Simulation summary

According to HSE06, Pd substituting for Pt in Zr3Pt2AuAl3 (P31m) (1 in 6) has an energy of substitution of 0.94 eV.
According to GGA-PBEsol, the (100) surface of α-V2O5 (Pmmn) (5.3 Å film) has a CBM depth below vacuum of 5.81 eV. Measurements on V2O5 (Pmmn) find an electron affinity of 6.46 eV.
According to HSE06, a germanium substitutional on aluminum in AgAl (Fd-3m, #227) (on 1 of 16 sublattice sites) (remark: doubtful) has an energy of substitution of 0.41 eV.
According to r²SCAN, Ir substituting for Ru in RuNi7 (Fm-3m) (1 in 4) has an energy of substitution of -0.36 eV.